Q: What does r2SCAN give for Fe on Si's site in β-Si3N4 (space group P63/m) (charge -2, 4 unpaired electrons)?
A: The Fe–N distance to the 2 nearest N neighbors is 1.94 angstrom, the spring constant along the Fe–N axis for each of the 2 nearest N atoms is 9.1 eV/Å², the Fe–N distance (3rd nearest N atom) is 1.94 angstrom, the Fe–N stretching force constant for the 3rd nearest N atom is 10.1 eV/Å², the distance between Fe and its 4th closest N neighbour is 1.96 angstrom and the bond-stretching force constant k between Fe and its 4th closest N atom is 8.3 eV/Å².